{"compound": "SrMg₂AsBi", "space_group": "P3m1", "method": "HSE", "calculated band-gap energy [eV]": 1.10}
{"compound": "AlRhF₆", "space_group": "R3̄", "system": "under uniaxial strain of -3% in the [11̄00] direction", "method": "GGA-PBEsol", "calculated band-gap energy [eV]": 1.83}